Calculations on TaZrCu in I4mm with r²SCAN yield a V/N of 17.4 Å³ per atom.
Calculations on a nanosheet of ordered W$_{0.5}$Mo$_{0.5}$S$_{2}$ with PBE yield a theoretical bandgap energy of 1.81 eV.
Calculations on HfWO4 in P4/mmm with SevenNet-0 (machine-learned potential) (remark: without LO-TO splitting) yield a highest-frequency Γ mode without LO–TO splitting of 566 cm^-1.
Calculations on Na3As-type Na$_{3}$Sb (ε$_{biax}$ = +0.75% in the (0001) plane) with PBE+D3(BJ) yield a lowest zone-centre optic mode frequency (negative when imaginary) of 44.15 cm^-1.